Simulation summary

Within SCAN, neutral Ge on the Ir site (10-fold site) in TiIrGe in P-62c (36-atom cell, chemical potentials of the pure elements) (remark: doubtful: it includes the strain energy of another functional's geometry) is found to have a formation energy E<sub>f</sub> of 2.31 eV.

A neutral Ca-site vacancy in NaCaCoH<sub>6</sub> in F-43m (36-atom cell, chemical potentials of the pure elements) was studied in SevenNet-0 (machine-learned potential), where its formation energy E<sub>f</sub> equals 3.96 eV.

A neutral Zn-on-Cd antisite (site 2 of 2) in CdZnSeTe in I212121 (32-atom cell, from the pure elements) was studied in r2SCAN, where its formation energy E<sub>f</sub> equals -0.03 eV.

Within TM, a neutral interstitial Li atom in ordered HfS<sub>0.75</sub>SeTe<sub>0.25</sub> in Pm (24-atom cell, chemical potentials of the pure elements) (remark: doubtful: it includes the strain energy of another functional's geometry) is found to have a formation energy E<sub>f</sub> of -1.52 eV.

Within HSE06, a neutral interstitial O atom in Rb<sub>2</sub>HgC<sub>4</sub>N<sub>4</sub> in I4<sub>1</sub>/amd (44-atom cell, chemical potentials of the pure elements) is found to have a formation energy E<sub>f</sub> of 2.77 eV.

A neutral Pt-site vacancy (site 2 of 3) in Ca<sub>2</sub>Pt<sub>4</sub>ZnSi<sub>3</sub> in P-4m2 (40-atom cell, chemical potentials of the pure elements) was studied in SOGGA (remark: doubtful: it includes the strain energy of another functional's geometry), where its formation energy E<sub>f</sub> equals 1.94 eV.

A neutral Ga-site vacancy in ordered In<sub>0.375</sub>Ga<sub>0.5</sub>Al<sub>0.125</sub>As in Amm2 (32-atom cell, chemical potentials of the pure elements) was studied in PBEsol, where its formation energy E<sub>f</sub> equals 3.04 eV.

A neutral Hf vacancy in Hf2ZrInC in P4/mmm (30-atom cell, from the pure elements) was studied in PET-OMat-S (machine-learned potential), where its formation energy E<sub>f</sub> equals 2.50 eV.